crystal, space group, system, functional, remark, A_iso(¹⁷⁷Hf) [MHz], dipolar ¹⁷⁷Hf hyperfine coupling constant T (A∥ = a_iso + 2T) [MHz]
hafnium oxide, No. 29, "La(Hf)-La(Hf) associate, charge -1, spin 1/2, about C1 symmetry, nucleus: Hf with 7 O at 2.10 to 2.15 Å, 2.13 Å from the atom with the most spin", DD-PBE0 on HSE06 geometries, this charge is never the stable one; the defect's images may have set the spin's place; the electron may be partly the host's own; the isotropic part lacks core polarization, -14.6, -0.46